Simulation summary

Calculations on an AgBS₂(001) slab [P2₁] (14.2 Å slab) with HSE06 yield an electron affinity of 3.9 eV.

Calculations on an Ag₂SiSeTe₂(010) slab [Cmc2₁] (11.1 Å slab) with HSE06 yield an electron affinity of 3.9 eV.

Calculations on a Pb₃Sn₂Se₂Te₃(100) slab [C2/m] (6.4 Å slab) with LDA yield an electron affinity of 4.5 eV.

With LDA, we obtain for a K₂CuIrH₆(112̄0) slab [P3̄m1] (8.4 Å slab) an electron affinity of 2.6 eV.